(1 1 0)-oriented tetragonal ZnAg2Sc surface (P4mm), film thickness 7.0 Å
functional: r2SCAN
surface energy: 1.07 J/m2

BaThP2O8 (C2/c), neutral Th vacancy, 48-atom cell
functional: PBE0-1/3
calculated widest gap near the Fermi level: 5.722 eV
calculated gap between filled and empty levels: 2.696 eV
net spin moment of the cell: 4 μB
largest spin moment on one atom: 0.656 μB

LaCoC2 (Amm2), Ni substituting for Co, 1 in 8
functional: r2SCAN
substitution energy: -0.39 eV

tetragonal NiCuSrP2 (I-4m2)
functional: SevenNet-l3i5 (machine-learned potential)
elastic constant C44: 55.54 GPa
Poisson's ratio (Hill average): 0.281
longitudinal speed of sound in a polycrystal: 4.655 km/s
transverse speed of sound in a polycrystal: 2.567 km/s
elastic Debye temperature: 336.9 K

Sr2MgS2I2 (I4/mmm)
functional: r2SCAN
formation energy: -2.03 eV/atom

cadmium metagermanate perovskite, Si-for-Ge substitution (Si_Ge), substitution level 1/8
functional: MN12-L
calculated widest gap near the Fermi level: 2.138 eV
calculated gap between filled and empty levels: 2.138 eV

monoclinic Ga2Al4PN5 (C2)
functional: r2SCAN
volume: 10.0 Å³/atom

(0 1 0)-oriented orthorhombic MnInF3 surface (Ama2), film thickness 13.5 Å
functional: r2SCAN
remark: not the ground state
electron affinity: 2.42 eV

hexagonal Ti10Ge3Si3 (P-62m)
functional: TM
density of states within about 0.4 eV of the Fermi level: 0.710 states/eV per atom

Sc3ZrGa12 (P4/mmm)
functional: SOGGA
density of states within about 0.4 eV of the Fermi level: 0.367 states/eV per atom

tetragonal In4Pd2Rh (I4/mmm), neutral C at an interstitial site (C_i), 28-atom cell, μ_i = μ_i(pure element)
functional: optB88-vdW
remark: doubtful: it includes the strain energy of another functional's geometry
formation energy: 3.70 eV

cubic AgPd6Pt (Fm-3m), Fe-for-Pd substitution (Fe_Pd), substitution level 1/24
functional: r2SCAN
remark: doubtful: the cells may be in different spin or electronic states, so their differences needn't come from the stated change
density of states within about 0.4 eV of the Fermi level: 1.040 states/eV per atom

tetragonal CdZr (P4/nmm), neutral vacant Cd site (Va_Cd), 36-atom host supercell
functional: r2SCAN
density of states within about 0.4 eV of the Fermi level: 0.700 states/eV per atom

Ti2PdZn (F-43m), Sc substituting for Ti (next to 4 Pd and 4 Ti), 1 in 16
functional: HSE12s
density of states within about 0.4 eV of the Fermi level: 0.502 states/eV per atom
spin polarisation near the Fermi level: 11.69 %
net spin moment of the cell: 20.53 μB
largest spin moment on one atom: 1.493 μB

orthorhombic W2Nb4Si3Ge (Amm2)
functional: MACE-MPA-0 (machine-learned potential)
volume: 15.4 Å³/atom

tetragonal Cu2AgNi (I4/mmm)
functional: r2SCAN
calculated band gap: 0.00 eV